Computed values

Q: What does HSE06-D3(BJ)//r²SCAN+rVV10 give for the reaction F* + H* → HF(g) (recombinative desorption) at two neighbouring top atoms (C-F and C-H) on (000-1) surface of 4H-SiC with H adsorbed on the remaining sites (simulation box cross-sectional area: 0.98 nm2) (remark: its electronic state is in doubt; its k-points omit Γ, so the gap may be too wide)?
A: The calculated transition-state bandgap of the thin slab with surface states included is 0.86 eV.

Task: estimate the r²SCAN+rVV10 result for planar-constrained hexagonal h-GaN with 16.7% of the cations replaced by Zn and 16.7% by Hf (wz (0001) in-plane lattice, ε_∥ = -2%, 1 SQS, Ga32Zn8Hf8N48).
Answer: average volume per cation 23.19 Å³, c/a ratio 1.645 and σ_∥ (mean in-plane stress, tensile positive) -24.3 GPa

Q: What does r²SCAN+rVV10 with HSE06 band edges give for C on S's site in galena (PbS) [Fm-3m] (remark: spin-orbit coupling matters here, and is left out; a charge may not be stable; this method missed its lab check)?
A: The (2+/2−) thermodynamic transition level above the valence band edge is 0.01 eV and the (2+/2−) thermodynamic transition level below the conduction band edge is 0.79 eV.

Q: What does r²SCAN+rVV10 give for the reaction O-H* + Hf(NMe2)4 → O-Hf(NMe2)3* + HNMe2 (first ligand exchange) on hydroxylated w-ZnO(10-10) (3.0 terminal OH, 3.0 bridging OH and 3.0 H2O per nm²) (slab model with a 1.34 nm² lateral cell) (remark: not checked against measurements)?
A: The adsorption energy before reaction (negative if bound) is -1.64 eV, the energy of the separated products relative to the separated reactants is -1.68 eV, the reaction energy ΔE, separated reactants → separated products, at the most favorable site found is -1.74 eV and the reaction energy from separated reactants to adsorbed products, before desorption is -1.77 eV.

Task: estimate the ωB97M-V//r²SCAN+rVV10 result for the etch step *GaF2 + HF(g) → *GaF2-F + H (on 1 N) (HF splitting its H-F bond) on GaN (0001) slab carrying 0.75 F per top Ga (periodic surface cell, 1.05 nm² in area) (remark: not checked against measurements; other bonds change too; the polar slab has an unscreened field; the product isn't quite the equation's).
Answer: E_a,rev 0.69 eV

Q: What does HSE06 ΔSCF on r²SCAN+rVV10 geometries give for an N atom (in Cl3H5HfN3Ti; bonded to 2 H, Ti and Hf) of the adsorbed product of the step Hf-N-H* + TiCl4 → Hf-N-TiCl3* + HCl (earlier: HfCl4 binds at N-H and loses Cl as HCl, then NH3 replaces the grafted group's Cl with NH2, releasing HCl (three times)) on β-Si3N4(0001) with 6.0 NH2 and 6.0 NH per nm² (coverage 0.67 per nm²) (remark: its lab check passed, but had no case like this; the product may have lower forms)?
A: The E_B(N 1s) (adsorbate-free surface E_vac = 0, calibrated to one experimental line) is 401.60 eV and the N 1s binding energy shift relative to the substrate peak is 1.17 eV.

Q: What does DD-RSH-CAM give for a Sn substitutional on S (Sn_S) in cubic zinc sulphide?
A: The Sn–S nearest-neighbour bond length for charge +4 is 2.60 Å, the tin displacement from the lattice site in the +4 charge state is 1.58 Å, the Sn–S nearest-neighbour bond length for charge +3 is 2.67 Å, the tin displacement from the lattice site in the +3 charge state is 1.19 Å, the Sn–Zn nearest-neighbour bond length for charge +1 is 2.70 Å and the tin displacement from the lattice site in the +1 charge state is 0.01 Å.

Task: estimate the r²SCAN result for an As substitutional on Ga (As_Ga) in cubic Al3 Ga1 P4 [No. 215] (ordered alloy).
Answer: unpaired-spin count for q = +2 0.0, unpaired-spin count for q = +1 1, unpaired-spin count for q = 0 0.0 and As local moment for q = +1 (PAW sphere) 0.08 Bohr magnetons

Q: What does r²SCAN+rVV10 give for the reaction Si-Si + HCl → Si-Cl + H-Si of one molecule with one Si-Si bond in a-Si:H with C_H = 10 at.% (simulation cell: H12Si108) (search over bonds of this kind, lowest result) (remark: barely checked against measurements; a learned potential made the glass; some cells of the glass have a lower form; probably about 0.2 eV too low, to judge by coupled cluster on molecules; the molecule may have easier ways to react; the attacked bond doesn't fully break)?
A: The E_TS (vs. free gas + empty glass) is -0.06 eV.

Task: estimate the r²SCAN+rVV10 result for initially clean Si(111)-(2×2) adatom–rest-atom surface after adsorption of 7.8 Cl atoms per nm² (periodic surface cell, 1.53 nm² in area) (remark: a rebuilt layer, which a real surface needn't reach).
Answer: number of severed backbonds in the slab cell 10

Q: What does r²SCAN give for an H atom (neighbours In at 1.82 Å (which has 4 O), Zn at 1.98 Å (5 O); nearest O at 2.65 and 2.67 Å) at interstitial H (charge -1; as H on metal; nearest metals In at 1.8 Å, Zn at 2.0 Å, Ga at 2.7 Å, In at 2.8 Å and Zn at 2.9 Å) in amorphous In-Ga-Zn oxide (In:Ga:Zn = 3:1:2) (remark: such values missed their lab check, which had only other elements; a learned potential made the glass; usually not the lowest form at this charge; includes a lasting rearrangement of the glass)?
A: The C_Q(²H) is 0.040 MHz and the η (EFG) is 0.34.

Q: What does HSE06 ΔSCF on r²SCAN+rVV10 geometries give for an O atom (in GeH3O3; bonded to 2 O) of the adsorbed product of the step O-GeH3* + O3 → O-GeH2(OOOH)* (earlier: Ge2H6 binds at O-H and loses GeH3 as GeH4; GeH3 = germyl) on α-cristobalite SiO2(101) with 4.9 single silanols per nm² (coverage 0.61 per nm²) (remark: not checked against measurements; the product may have lower forms; less sure, as electrons probably drifted into a level that the hole pulls down)?
A: The O 1s core-level shift relative to O bonded to 2 O in gas-phase O3 is -6.45 eV.

Q: What does r²SCAN + Kubo-Greenwood on PBEsol geometries give for random substitution of copper by fluorine in cubic copper [No. 225] (defect-to-lattice-site ratio 12.0:100, frozen ions, orientationally averaged) (remark: the lattice partly rebuilt itself on relaxing)?
A: The residual electrical resistivity is 68.3 μΩ·cm and the residual electrical resistivity normalized by defect concentration is 5.7 μΩ cm per % of sites.

Q: What does r²SCAN give for wurtzite GaN with 33.3% Lu on the cation sublattice ((0001) film, 0% biaxial strain, Ga32Lu16N48 SQS cell, homogeneous polarization switching via the h-BN-like structure) (remark: not checked against measurements)?
A: The polarization switching barrier is 342.1 meV per formula unit, the energy offset of the reversed-polarization state from the starting state, without dopant migration is 1.6 meV per formula unit and the P_sp (half the switching charge along c) is 111.4 μC/cm².

Q: What does rev-vdW-DF2 give for Co substituting for Si at the coincidence interface of C54 TiSi2(001) with two sheets of graphene (one solute atom per 0.59 nm², matched at 1:4 surface cells, rotated by 0.1°, graphene strained by -2.8% and -3.4%, with a the shortest axis and c the longest) (remark: the same calculation in r2SCAN missed its lab check; an idealized interface, with no sites tried inside the graphene; the fracture surfaces are metastable)?
A: The solute-induced change in the work of separation per solute atom in the Rice-Wang model, solute on the TiSi2 side after fracture (negative = embrittling) is 0.03 eV.

Task: estimate the r²SCAN+rVV10 result for one He atom in amorphous Y2O3 network (energetically preferred site in one glass model, centered 2.25 Å from the nearest atom of the unperturbed network, closest approach He–Y at 2.32 Å, guest at rest) (remark: a learned potential made the glass).
Answer: He Bader charge -0.04 e, maximum atomic displacement of the glass 0.27 Å and glass deformation energy E_def 0.04 eV

Task: estimate the rev-vdW-DF2 result for SiH2CH3 on PF3-precovered (4.0 nm⁻²) Si-terminated tetragonal MoSi2(112) (slab area 1.24 × 10⁻¹⁴ cm² per cell) (remark: the surface itself rearranges; the layer rearranges into a lower form than its reference; an adsorbed state may be short-lived; the layer has a lower arrangement that the search missed; the search may have missed a lower arrangement of the layer).
Answer: q_Bader(ads) 0.22 e, work function change upon adsorption, ΔΦ 0.57 eV and ω_max of the adsorbate (harmonic) 3056 1/cm

Task: estimate the r²SCAN ΔSCF on r²SCAN+rVV10 geometries result for a C atom (in C8H20N2Si; bonded to 3 H and C; 4.0 Å above the adsorbate-free surface's top heavy atom; one of 2 alike) of reacted SiH2(NEt2)2 (split into C8H21N2Si (on Mo) and H (on Mo)) on bare Mo(110) slab (coverage = 0.65/nm2) (remark: not checked against measurements; other products may be lower).
Answer: core-level C 1s binding-energy shift (relative to C bonded to 3 H and C in gaseous SiH2(NEt2)2, after adding the adsorbate-free surface's work function) -0.93 eV, initial-state part of the C 1s shift (relative to C bonded to 3 H and C in gaseous SiH2(NEt2)2, after adding the adsorbate-free surface's work function) 0.82 eV and final-state (screening) part of the C 1s shift (relative to C bonded to 3 H and C in gaseous SiH2(NEt2)2, after adding the adsorbate-free surface's work function) -1.75 eV

Task: estimate the r²SCAN result for an Ag substitutional on Ga (Ag_Ga) in gallium(III) arsenide (total magnetic moment 2 μB for q = 0 and 1 μB for q = -1) (remark: this method missed its lab check).
Answer: (0/1−) thermodynamic transition level above the valence band edge 0.23 eV and (0/1−) thermodynamic transition level below the conduction band edge 0.73 eV
In the lab, GaAs (F-43m) shows a defect level above the valence band of 0.238 eV (for Ag, acceptor, substitutional on Ga site, luminescence) and a defect level above the valence band of 0.24 eV (for Ag, acceptor, substitutional on Ga site, optical absorption).

Task: estimate the HSE06 on r²SCAN geometries result for AlP (F-43m) with Be on 6.25% of the Al sites (1.5×10²¹ cm⁻³) (periodic array of neutral dopants, at the undoped r2SCAN lattice, no spin-orbit coupling) (remark: not checked against measurements).
Answer: p/N_A 1 and calculated E_g (undoped host) 2.284 eV

Task: estimate the RPBE//rev-vdW-DF2 result for Si2H6* dissociation into SiH3SiH2* + H* on the Rh(211) surface at an acac coverage of 1.7 nm⁻² (1.78 nm² cell, acac: acetylacetonate) (remark: only an estimate, as no saddle converged).
Answer: reverse activation barrier from the separately adsorbed products 3.79 eV and E_a,app (from the gas-phase reactant) 2.40 eV

Task: estimate the r²SCAN+rVV10//rev-vdW-DF2 result for chlorine loss from adsorbed SiClOCH(CH3)2 (SiClOCH(CH3)2* → SiOCH(CH3)2* + Cl*) on the Si/Ti-terminated C54-TiSi2(131) slab with bulk axes a < b < c (remark: the same calculation in rev-vdW-DF2 missed its lab check; no saddle, and the path may rise further).
Answer: E_a along the proposed path (from the adsorbed reactant) 0.06 eV

Q: What does RPBE give for diffusion of the pair of substitutional S and a vacancy on Al sites along the Σ11 (113)[1-10] symmetric tilt grain boundary in L12 Al3Sc (remark: not checked against measurements; a lower path may exist)?
A: The E_m along [1-10] is 1.24 eV, the E_m along [33-2] is 1.51 eV, the excess migration barrier over bulk for the easiest direction is 0.01 eV and the migration barrier in the easiest direction minus the bulk's, plus the segregation energy is -0.75 eV.

Task: estimate the PBEsol on rescaled r²SCAN geometries result for a freestanding 0.48 nm thick membrane with (10-10) surface orientation, made of hexagonal rhenium [No. 194] (4 atomic layers, both surfaces Re-terminated and cleaved 0.80 Å above the next layer, T = 300 K, transport along [0001]) (remark: not checked against measurements).
Answer: width-normalized ballistic conductance at ΔE_F = -0.2 eV 8.39 G₀/nm, width-normalized ballistic conductance at ΔE_F = -0.1 eV 7.74 G₀/nm, width-normalized ballistic conductance at ΔE_F = +0.1 eV 7.36 G₀/nm and width-normalized ballistic conductance at ΔE_F = +0.2 eV 8.13 G₀/nm